Computed values

- MnGaSe3 (space group Pnma, #62): DFT (r2SCAN) Mn 3d projected DOS at the Fermi level (states/eV per Mn atom) 0.30, Ga 4s projected DOS at the Fermi level (states/eV per Ga atom) 0.005, Ga 4p projected DOS at the Fermi level (states/eV per Ga atom) 0.039, Se 4p projected DOS at the Fermi level (states/eV per Se atom) 0.29
- PrRuO3 (space group Pnma): r²SCAN shifted to the HSE06 gap (remark: 4f levels left out) calculated absorption onset energy minus bandgap 0.11 eV, direct optical absorption onset E_onset at 10 μm⁻¹ 1.91 eV, α at 589 nm (direct transitions only) 35 per μm, ideal solar cell efficiency for a 0.5 μm thick absorber with direct absorption only 25.7 %
- Pb2Nb2O3(SeO3)4 (space group C2/c, #15): DFT (r2SCAN) lead electric field gradient (Vzz) 12.5 ×10²¹ V/m², electric field gradient asymmetry η at the lead nucleus 0.45, niobium electric field gradient (Vzz) 8.21 ×10²¹ V/m², electric field gradient asymmetry η at the niobium nucleus 0.41, unsigned quadrupole coupling constant (QCC) of Nb 63.5 MHz, highest nuclear quadrupole resonance frequency of niobium 10.4 MHz
- MgHgS2 (space group P-4m2, #115): DFT (r2SCAN) second-order elastic constant C11 90.3 GPa, second-order elastic constant C12 37.3 GPa, second-order elastic constant C13 52.0 GPa, second-order elastic constant C33 67.3 GPa, second-order elastic constant C44 25.2 GPa, second-order elastic constant C66 10.3 GPa
- CsPOS2 (space group Immm, #71): r²SCAN+rVV10 electron effective mass m* 1.00 mₑ
- Y2MgSnN (space group P4/mmm): DFT (r2SCAN) nearest-neighbour Mg–N distance 2.19 Å, nearest-neighbour Y–N distance 2.41 Å, nearest-neighbour Y–Sn distance 3.26 Å
- NaCaFe2Si4O12 (space group P1, #1): r²SCAN+U shifted to the HSE06 gap n (λ = 589 nm, E at 30° to a) 1.74, refractive index at 589 nm in a direction 29° from the b axis 1.79, n at 589 nm along the indicatrix axis 44° from the crystallographic c axis 1.82
- Pd2NiSn (space group P4/mmm, #123): DFT (r2SCAN) density of states at the Fermi level with spin-orbit coupling 0.34 per eV per atom
- Sr3In2(PO4)4 (space group P21/c, #14): DFT (r2SCAN) B/G 1.24, longitudinal sound velocity 4.68 km s⁻¹, S-wave velocity VS 2.92 km s⁻¹, mean sound speed 3.22 km s⁻¹, Debye temp. 402 K, minimum lattice contribution to the thermal conductivity 1.0 W/mK
- CrPtB (space group Cmcm, #63): DFT (r2SCAN) unscreened Drude plasma energy 3.08 eV, smallest eigenvalue of the unscreened plasma frequency tensor 1.64 eV, lowest plasmon energy 17.24 eV, localised surface plasmon Q factor (−ε1/ε2) for 633 nm light 0.27, solar absorptivity of the opaque material 35 %, luminous transmittance of a 10 nm thick film 20 %
- TiMnIr2 (space group P4/mmm, #123): DFT (r2SCAN) density of states at the Fermi level with spin-orbit coupling 0.32 per eV per atom, E_coh (SOC) 5.93 eV/atom
- Zr4PdAl (space group I422): DFT (r2SCAN) Zr 4d PDOS per atom integrated over occupied states 3.0, band center ε_4d − EF of occupied Zr states -1.30 eV, Pd 4d PDOS per atom integrated over occupied states 9.2, band center ε_4d − EF of occupied Pd states -4.03 eV, Al 3p PDOS per atom integrated over occupied states 2.5, band center ε_3p − EF of occupied Al states -2.18 eV